{"compound": "N2NiSr2", "space_group": "I4/mmm", "method": "r2SCAN and HSE06", "ε∞": 5.52, "ionic contribution to the dielectric constant": 9.20, "refractive index": 2.35, "optical birefringence": 0.424, "reflectance in the transparent region below the gap": 0.162, "electronic dipole polarizability [Å³ per formula unit]": 13.0}
{"compound": "BaGeSe2", "space_group": "Pmc21", "system": "at 300 K", "method": "r2SCAN+rVV10", "frequency ω at which the normalized cumulative κL reaches 50% [cm^-1]": 42, "frequency ω at which the normalized cumulative κL reaches 90% [cm^-1]": 97}